DFT results

At the SevenNet-0 (machine-learned potential) level, Ti3PtO (space group Pm-3m) shows a bulk modulus of 174 GPa. At the WC level, ordered Mg0.4Cd0.2Zn0.4Se (space group #119) shows a bulk modulus of 58 GPa. According to DFT-HSE06, indium monoxide (space group #71) has a bulk modulus of 99 GPa. According to DFT-r2SCAN, Pt2NiCo3 (space group #12) has a bulk modulus of 211 GPa. According to MACE-MPA-0 (machine-learned potential), Hf3Cr2In3 (space group #71) (remark: not the ground state; doubtful: it relaxed to a cell whose proportions differ from the given one's by over 8%) has a bulk modulus of 100 GPa. According to MACE-MPA-0 (machine-learned potential), Ti2MnPt2CuSn2 (space group P-4m2) has a bulk modulus of 131 GPa. At the MACE-MPA-0 (machine-learned potential) level, GdInS2 (space group #166) shows a bulk modulus of 33 GPa. At the EAM (force field) level, ZrPt4Au4 (space group #139) shows a bulk modulus of 172 GPa.